Bi3MnS6 [P21/m] was studied in r2SCAN shifted to the HSE06 gap, where its calculated E_onset − Eg equals 0.22 eV, its E_onset (direct absorption, α = 10/μm) equals 1.55 eV, its linear absorption coefficient (direct transitions, 589 nm) equals 9.7 per μm and its theoretical maximum power conversion efficiency of a 0.5 μm thick solar cell from direct absorption equals 25.8 %.
RhMg2Ge [P63/mmc] was studied in r²SCAN, where its Bader partial charge averaged over Mg sites equals 1.53 e, its Bader partial charge averaged over Rh sites equals -2.48 e and its Bader partial charge averaged over Ge sites equals -0.58 e.
Within r²SCAN, SnCuTb3Se7 [P63] is found to have a valence-band hole effective mass within the ab plane of 0.72 mₑ and a c-axis hole effective mass of 2.8 mₑ.
Within r2SCAN+U+rVV10, CrAuI4 [C2/c] is found to have an abs(m_spin) on Cr (SOC) of 3.25 μB and a net spin magnetisation including spin-orbit coupling of 3.02 μB per formula unit.
Within r2SCAN+U, Ti2ScBa3O8 [P-3m1] is found to have a Bader partial charge averaged over Ba sites of 1.56 e, a Bader partial charge averaged over Sc sites of 2.00 e, a Bader partial charge averaged over Ti sites of 2.11 e and a Bader partial charge averaged over O sites of -1.36 e.
Within r²SCAN, Ru4ZnP2 [Pnma] is found to have a mean atomic volume of 13.3 Å³/atom.
Within r2SCAN+rVV10, DyCo(CN)6·4H2O [Cmcm] is found to have a bulk modulus B of 44 GPa.
Within r2SCAN+rVV10, RuTl2KBr8 [P2/m] is found to have a L* (CIELAB colour) of 45, a CIE 1976 a* coordinate of -3, a b* value of 1 and a C* of 3.
Ru2Ca2B2C [C2/m] was studied in r²SCAN, where its bulk modulus B equals 87 GPa.
Au12PtMg6 [R-3] was studied in r²SCAN, where its avg. Bader vol. (Mg) equals 5.6 Å3, its avg. Bader vol. (Pt) equals 23.4 Å3 and its avg. Bader vol. (Au) equals 23.4 Å3.
Within r2SCAN+rVV10, NbRbS6 [Cc] is found to have a mean atomic volume of 25.1 Å³/atom.
Within r2SCAN+rVV10, CsUOBr4 [C2/m] is found to have an electron DOS mass mde of 12 mₑ, an effective conduction band density of states (300 K) of 1.1e+21 cm⁻³, an E(next same-spin CB) − E(lowest CB) of 0.02 eV, a density of states effective mass of holes of 30 mₑ, a valence-band effective DOS at 300 K of 4.1e+21 cm⁻³ and an energy separation to the next valence band of the same spin of 0.59 eV.